SnGaSbS4 in I-4m2 by PET-MAD-S 1.6 (machine-learned potential) -> lowest zone-center optical phonon frequency (negative if imaginary) -145.8 cm⁻¹